First-principles data

Within r²SCAN, rhombohedral La2MgNbO6 in #148 is found to have an n-type DOS effective mass of 21 m₀, an effective conduction band density of states (300 K) of 2.5e+21 cm⁻³, a separation between the lowest conduction band and the next one of the same spin of 0.00 eV, a valence-band hole effective mass of 8.6 m₀, a m*_DOS,h of 14 m₀ and a Nv at 300 K of 1.2e+21 cm⁻³. tetragonal Sc4NiRh3 in #123 was studied in r²SCAN, where its DOS at EF equals 0.48 per eV per atom. Rb3NaNi2Cl9 in P-3m1 was studied in HSE, where its maximum absolute local magnetic moment on Ni (atomic-sphere integration) equals 1.53 μB. Ta4Mo3Fe in Pmmm was studied in r²SCAN, where its Vzz(Fe) equals 1.95 ×10²¹ V/m² and its quadrupole asymmetry parameter for iron equals 0.29.